DFT results

According to r2SCAN, Cu4Ag2Au5 (C2/m) has a lightness (L*) of 84, a CIELAB red-green coordinate a* of 5, a yellowness (b*) of 11 and a C* (CIELAB color) of 12. According to r2SCAN, Hf3In2Zn (No. 123) has a lightness (L*) of 74, a CIELAB red-green coordinate a* of 2, a yellowness (b*) of 0.00 and a C* (CIELAB color) of 2. At the r2SCAN level, V5Fe3 (P4/mmm) shows a lightness (L*) of 80, a CIELAB red-green coordinate a* of 1, a yellowness (b*) of 3 and a C* (CIELAB color) of 3. At the r2SCAN level, PtScSi2 (No. 62) shows a lightness (L*) of 74, a CIELAB red-green coordinate a* of -1, a yellowness (b*) of 5 and a C* (CIELAB color) of 5. At the r2SCAN level, Y4AuZn2Al (R-3m) shows a lightness (L*) of 76, a CIELAB red-green coordinate a* of 0.00, a yellowness (b*) of -1 and a C* (CIELAB color) of 1. According to r2SCAN, BaNi2Sn2 (No. 129) has a lightness (L*) of 73, a CIELAB red-green coordinate a* of 3, a yellowness (b*) of 9 and a C* (CIELAB color) of 10. According to r2SCAN, CuRh2Ta (No. 123) has a lightness (L*) of 81, a CIELAB red-green coordinate a* of 0.00, a yellowness (b*) of -3 and a C* (CIELAB color) of 3. At the r2SCAN+rVV10 level, Sn3Se4 (C2/m) shows a lightness (L*) of 68, a CIELAB red-green coordinate a* of -4, a yellowness (b*) of -4 and a C* (CIELAB color) of 5. At the r2SCAN level, ScAg4In (F-43m) shows a lightness (L*) of 86, a CIELAB red-green coordinate a* of 0.00, a yellowness (b*) of 1 and a C* (CIELAB color) of 1. According to r2SCAN, Cu8Ge2Zn (No. 71) has a lightness (L*) of 84, a CIELAB red-green coordinate a* of 8, a yellowness (b*) of 15 and a C* (CIELAB color) of 17. According to r2SCAN, AgCd2Mg (No. 59) has a lightness (L*) of 91, a CIELAB red-green coordinate a* of -1, a yellowness (b*) of -2 and a C* (CIELAB color) of 2. According to r2SCAN, IrLa2Mg4Pt (No. 38) has a lightness (L*) of 78, a CIELAB red-green coordinate a* of 0.00, a yellowness (b*) of 2 and a C* (CIELAB color) of 2. According to r2SCAN, Sc2Ru2Al (Immm) has a lightness (L*) of 79, a CIELAB red-green coordinate a* of 2, a yellowness (b*) of 1 and a C* (CIELAB color) of 2. At the r2SCAN level, CoBe5 (F-43m) shows a lightness (L*) of 74, a CIELAB red-green coordinate a* of -4, a yellowness (b*) of 4 and a C* (CIELAB color) of 6. According to r2SCAN, L21 AlCo2Ti has a lightness (L*) of 76, a CIELAB red-green coordinate a* of 0.00, a yellowness (b*) of -4 and a C* (CIELAB color) of 4. According to r2SCAN, Pt2Sn (No. 62) has a lightness (L*) of 77, a CIELAB red-green coordinate a* of 1, a yellowness (b*) of 1 and a C* (CIELAB color) of 2.